r2SCAN+rVV10 predicts that an isolated slab with 8 metal-atom layers built from bulk P21/c HfO2 in the (011) orientation (3 O adsorbed as peroxide per 37 Å² cell on each surface) (remark: not checked against measurements) has a surface peroxide O mean bond length, 3-fold cation coordination of 2.25 Å and a mean Bader charge of peroxide O bound to 3 cations at the surface of -0.78 e.